Crystal, Space group, Functional, Result
La6Mg2CoRu, Fm-3m, r2SCAN, interband part of Im ε(ω) at a photon energy of 3 eV 12; interband part of Im ε(ω) at a photon energy of 5 eV 5.3
ordered Sr0.5Ca0.5AuBi, "P-3m1, trigonal", r²SCAN+rVV10, abs(CQ) for Ca 0.305 MHz; highest pure quadrupole resonance frequency of calcium 0.065 MHz; principal component of the electric field gradient at the bismuth site -46.7 ×10²¹ V/m²; Bi quadrupolar asymmetry parameter ηQ 0.00; abs(CQ) for Bi 476 MHz; highest pure quadrupole resonance frequency of bismuth 79.4 MHz